First-principles data

LDA on r2SCAN+rVV10 geometries run on 180° domain wall of (010) orientation in HfO2 in its polar orthorhombic Pca2_1 structure, with the tetragonal pattern reversed and the polar layers in register, which is locally Pbca, strained across the polar axis by 0% along a and -3% along b (remark: not checked against measurements) finished: wall energy = -78.3 mJ/m², barrier for the whole wall to move one step (with oxygen staying in its cation tetrahedron) = 618.5 mJ/m²
DFT (r2SCAN) run on 180° domain wall of (110) orientation in Hf0.75Zr0.25O2 in its polar orthorhombic Pca2_1 structure, with the tetragonal pattern reversed and the polar layers in register, cations ordered with one Zr in each 12-atom cell (remark: not checked against measurements) finished: wall energy = 189.2 mJ/m², barrier for the whole wall to move one step (with oxygen crossing the cation plane) = 50.8 mJ/m², change in polarization across the wall (with oxygen crossing the cation plane) = 137.8 μC/cm²
r2SCAN on r2SCAN+rVV10 geometries run on 180° domain wall of (010) orientation in Hf0.857Y0.071Nb0.071O2 in its polar orthorhombic Pca2_1 structure, with the tetragonal pattern reversed and the polar layers in register, which is locally Pbca, one random arrangement of 168 sites (remark: not checked against measurements) finished: wall energy = -33 mJ/m², mean barrier for the wall to move one step, held flat (with oxygen crossing the cation plane) = 277 mJ/m²
r2SCAN+rVV10 run on 180° domain wall of (110) orientation in ZrO2 in its polar orthorhombic Pca2_1 structure, a twin that exchanges a and b, by the operation (b,a,-c) (remark: not checked against measurements) finished: wall energy = 497.6 mJ/m², barrier for the whole wall to move one step (with oxygen staying in its cation tetrahedron) = 37.8 mJ/m², change in polarization across the wall (with oxygen staying in its cation tetrahedron) = 107.4 μC/cm², expansion across the wall = 5 pm